[RPBE] Al3Nb (I4/mmm), W on Nb's site, D022 structure (remark: not checked against measurements): formation energy relative to that of W's most stable site (extreme Al-rich limit, where a native defect costs no energy) = 0.00 eV, formation energy relative to that of W's most stable site (extreme Nb-rich limit, where a native defect costs no energy) = 0.10 eV, formation energy relative to that of W's most stable site (chemical potentials midway between their two extremes) = 0.00 eV